Computed values

## (40-1)-oriented monoclinic Mg2Zr3N5 surface (C2/m)
r2SCAN results
electron work function: 2.3 eV

## Pb6S5 (C2/m), (021) surface
r2SCAN+rVV10 results
electron work function: 3.4 eV

## (101)-oriented tetragonal Fe3CoAl4 surface (P4/mmm)
r2SCAN results
electron work function: 4.2 eV

## (116)-oriented ZrAl3-type Pd3Tl surface
r2SCAN results
electron work function: 4.6 eV

## NiPtBe2 (Fm-3m), (331) surface, no spin
r2SCAN results
electron work function: 5.0 eV

## (001)-oriented tetragonal CaPdAl6 surface (P4/mmm)
r2SCAN results
electron work function: 3.4 eV

## (101)-oriented orthorhombic MoNiB surface (Pnma), NSP calculation
r2SCAN results
electron work function: 4.9 eV

## (010)-oriented orthorhombic YTi3TaN5 surface (Pmmn)
PBEsol results
electron work function: 3.0 eV